Computed values

Crystal; Case; Method; Remark; Result
perovskite SrTiO3 with 4 Ba for Sr in 8 formula units; one quasi-random cell, (111) film at 0% biaxial strain, space group Cc, pseudocubic axes a ≤ b ≤ c, single domain at 0 K and fixed strain; LDA; "the same calculation in r2SCAN+rVV10 missed its lab check; for one orientation of the dopants; seems to include a switch that may be irreversible; the cell is polar, so this may be a frozen ferroelectric's response; r2SCAN+rVV10 missed a lab check of how strain shifts anatase's soft mode; omits the quantum motion that keeps real SrTiO3 non-polar"; "polarization induced by 1 MV/cm (normal to the film, in the softer sense) 35.26 μC/cm²; energy density stored at 1 MV/cm (normal to the film, in the softer sense) 4.85 J/cm³"
BaTiO3-based perovskite alloy with 2 Na on the Ba sublattice and 2 Ta on the Ti sublattice per 8 formula units; a single quasirandom cell relaxed at zero stress, Cm, a ≤ b ≤ c in the pseudocubic frame, one domain at 0 K, clamped strain; r²SCAN+rVV10 with PBEsol's Born charges and ε∞; "this method missed its lab check; seems to include a switch that may be irreversible; the cell is polar, so this may be a frozen ferroelectric's response; its force constants are noisier than usual"; "polarization induced by 1 MV/cm (along b, in the softer sense) 30.20 μC/cm²; energy density stored at 1 MV/cm (along b, in the softer sense) 7.06 J/cm³"